Calculated properties

Crystal  Symmetry  System  Functional  Remark  Result
Sr$_{2}$LuBiO$_{6}$  C2/m, #12  Hf$_\text{Lu}$, substitution level 1/4  r2SCAN+rVV10  -  calculated largest energy gap near the Fermi level 2.218 eV; calculated E$_{LUMO}$ − E$_{HOMO}$ 0.000 eV
Ta$_{2}$CSeS  P2/m, #10  -  LDA  -  density of states within about 0.4 eV of the Fermi energy 0.241 states/eV per atom
TaMo$_{2}$CN$_{2}$  P$\bar{6}$m2, #187  (11$\bar{2}$0) surface, 8.7 Å thick film  r2SCAN  -  density of states within about 0.2 eV of the Fermi energy 0.396 states/eV per atom
beta-zirconium molybdate  -  W$_\text{Mo}$, substitution level 1/8  HSE06  doubtful: the cell isn't fully relaxed  calculated largest energy gap near the Fermi level 4.454 eV; calculated E$_{LUMO}$ − E$_{HOMO}$ 4.454 eV